DFT results

| crystal | symmetry | theory | remark | Mg2Pd2Al–Mg2Au2Al mixing energy (Immm endmembers as reference) [meV per atom] |
|---|---|---|---|---|
| Mg2PdAuAl | C2/c, #15 | OFR2 | doubtful | -19.30 |